Calculated properties

InGaZnO4 (amorphous), Zn atom (with a share of the trapped electrons; neighbours O at 2.05, 2.16, 2.17 and 2.24 Å; nearest metal Ga at 2.58 Å; 1.93 Å from the defect) at an O vacancy (charge 0; the missing O was bonded to 2 Ga and 1 Zn; nearest metals Ga at 1.3 Å, Zn at 1.9 Å, Ga at 2.5 Å, Ga at 3.1 Å and Zn at 3.4 Å) / LAK on r2SCAN geometries (remark: such values missed their lab check; a learned potential made the glass) / QCC C_Q for Zn-67 -14.9 MHz / η (EFG) 0.74